Calculated properties

amorphous InGaZnO4 of low density (4.75 g/cm³), Ga atom (bonded to 5 O; to 4 O without the defect; 2.74 Å from the defect) at interstitial H (charge -1; as a hydroxyl; nearest metals Zn at 2.6 Å, In at 2.7 Å, Ga at 2.7 Å, Zn at 2.8 Å and Ga at 2.9 Å) by HSE06 on r2SCAN geometries (remark: such values missed their lab check; a learned potential made the glass; metals trap two of the electrons, and in HSE06 such forms are almost never as stable as charge +1; includes a lasting rearrangement of the glass) => quadrupole coupling C_Q of ⁷¹Ga -18.9 MHz